First-principles data

According to DD-PBE0 on HSE06 geometries, an Y–P defect pair (Y_Ge–P_Ge) in α-quartz GeO2 (charge +1, spin 1/2, about C1 symmetry, nucleus: Ge with 4 O at 1.74 Å, 3.68 Å from the atom with the most spin) (remark: a lower, rearranged state exists) has a germanium-73 quadrupole coupling constant (QCC) of 11.9 MHz and a Voronoi spin population of the atom of 0.000 electrons.